First-principles data

According to DFT-PBEsol, D022 VAl₃ (uniaxial strain ∥ [100]: -1.6%) (remark: without LO-TO splitting) has a top optical phonon of 400 cm⁻¹.